DFT results

compound	space group	case	theory	remark	result
Hf2Mn3Ir	R-3m	-2% biaxial strain in the (11-20) plane	SevenNet-0 (machine-learned potential)	not the ground state; doubtful: it relaxed to a cell whose proportions differ from the given one's by over 8%	total energy per atom referenced to zero strain 7.937 meV/atom; average in-plane stress (tensile positive) -4.238 GPa
MoNb3C2N2	P3m1, trigonal	-	SevenNet-0 (machine-learned potential)	-	C44 101.5 GPa; Poisson's ratio (Voigt–Reuss–Hill average) 0.308; vL (polycrystal) 7.324 km/s; polycrystalline shear wave velocity 3.860 km/s; θD from elastic constants 574.0 K